Simulation summary

crystal  space group  system  functional  remark  result
Sr2Pt4AlSi3  C222, No. 21  Sr-site Ba (Ba_Sr), 1 in every 6 substituted  PBEsol  -  density of states within about 0.4 eV of the Fermi energy 0.548 states/eV per atom
CuAl2-type FeGe2  -  Fe-site Al (Al_Fe), 1 in every 8 substituted  r²SCAN  -  density of states within about 0.4 eV of the Fermi energy 0.359 states/eV per atom; spin polarization P close to the Fermi level 3.98 %; net spin magnetic moment per cell 11.28 Bohr magnetons; maximum spin magnetic moment on a single atom 2.283 Bohr magnetons
SrPtAlGaSi  C2, No. 5  -  r²SCAN  -  density of states within about 0.4 eV of the Fermi energy 0.350 states/eV per atom; energy of mixing ΔE_mix (reference states: SrPtAl2Si and SrPtGa2Si, both in space group I4mm) 7.733 meV/atom
Ca3Zn4  C2/m, No. 12  Zn-site In (In_Zn) (8-fold site), 1 in every 20 substituted  HSE06  -  density of states within about 0.4 eV of the Fermi energy 0.546 states/eV per atom
HfTa3C4  I4/mmm, No. 139  Ta-site vanadium (site 1 of 2), 1 in every 12 substituted  PBEsol  -  density of states within about 0.4 eV of the Fermi energy 0.307 states/eV per atom
WTi2Si2C5  R3m  -  BEEF-vdW  doubtful: the average over energy may be far from the value at the Fermi level itself, and can even change the other way  density of states within about 0.4 eV of the Fermi energy 0.286 states/eV per atom
Ca2ZnGa6  C2/m, No. 12  neutral antisite Ga on the Zn sublattice (Ga_Zn), supercell size: 36 atoms  PBEsol  -  density of states within about 0.4 eV of the Fermi energy 0.337 states/eV per atom
Ti4Mo5  Fmmm, No. 69  -  LDA  -  density of states within about 0.4 eV of the Fermi energy 1.218 states/eV per atom